According to HISS, interstitial O near the interface of orthorhombic Hf0.5Zr0.5O2(100) on amorphous SiO2 (0.5 Å into the amorphous SiO2 from interface 2, bonded to 1 O + 1 Zr at charge 0, bonded to 1 Hf + 1 Si + 1 Zr at charge -2) (remark: one site in one model; the same calculation in HSE06 missed its lab check) has an E_t − E_V (0/-2, o-Hf₀.₅Zr₀.₅O₂) of 2.22 eV.

At the HSE06 hybrid DFT level, H_i near the o-Hf₀.₅Zr₀.₅O₂(100)/a-Al₂O₃ interface (z = 0.1 Å into a-Al₂O₃ (z = 0 at interface 1), nearest bonded atoms 1 O at q = +1 and 2 Al at q = -1) (remark: one site in one model; a metastable level; the H stays a proton, with its electrons on the stack's own atoms; this method missed its lab check) shows an E_t − E_V (+1/0, o-Hf₀.₅Zr₀.₅O₂) of 5.13 eV, a (+1/0) defect level below E_C of o-Hf₀.₅Zr₀.₅O₂ of 0.43 eV, a (+1/0) charge transition level above the a-Al₂O₃ VBM of 4.80 eV and a (+1/0) charge transition level below the CBM of amorphous Al₂O₃ of 0.64 eV.